DFT results

[SCAN] La2TaVO8 (I-4m2) (remark: doubtful: it includes the strain energy of another functional's geometry): formation energy referenced to the I41/amd phases of LaVO4 and LaTaO4 = 1.726 meV/atom